Simulation summary

crystal; system; method; remark; one third of the trace of the 177Hf hyperfine tensor A, atom with the most spin, charge state 0 [MHz]
an O vacancy with added Cl near the interface of monoclinic HfO2(001) on amorphous SiO2; 0.7 Å into the monoclinic HfO2 from interface 1; HSE06 hybrid DFT; "one site in one model; this method missed its lab check"; 126.1